First-principles data

r²SCAN gives MgScVO4 (magnesium scandium vanadium oxide) in #74 a formation energy of -3.14 eV atom⁻¹.

r²SCAN gives Li2Au4S3 in I-42m a formation energy of -0.58 eV atom⁻¹.